DFT results

Calculations on In4SnO7 [Pmn21] with r2SCAN yield a cell volume per atom of 16 Å3/atom.
Calculations on Fe5Ni2 [R-3m] (along: 0 0 1) with r2SCAN yield an ideal tensile strength along the c axis of 18.8 GPa and a critical tensile strain εc at peak stress of 10 %.
With r2SCAN, we obtain for the (001) Cs2Ca2TeO6 surface [C2/m] a surface energy σ of 0.2 J m-2.
Calculations on MnCo3Ga4 [P4/mmm] with r2SCAN yield a crystal density of 8.70 g/cc, an energy above the convex hull of competing phases of 39 meV per atom, an E_coh of 3.78 eV per atom and a N(EF) of 0.36 per eV per atom.
Calculations on MgBe2H6 [Ibam] with r²SCAN+rVV10 yield a net magnetic moment μ of 0.0 μ_B/atom.
With PBEsol+DMFT at 600 K, we obtain for cobalt gallate [P4122] (double counting: following, bands: pbesol, kelvin: 600) a magnetic-ion character at the poorer band edge in DMFT, set to 0 if gapless or if a wide band determines the gap of 0.00 %.
With DD-RSH-CAM with spin-orbit coupling, we obtain for zinc-blende InP [F-43m] a computed energy by which the lowest direct gap exceeds the band gap with the DD-RSH-CAM functional of 0.00 eV.
Calculations on HfV2O6 [C2/m] with HSE06 yield an E_form of -2.9 eV per atom.